Task: estimate the PET-OMAD-S (machine-learned potential) result for HfSc$_{4}$N$_{5}$ in Immm.
Answer: formation enthalpy -2.1 eV/atom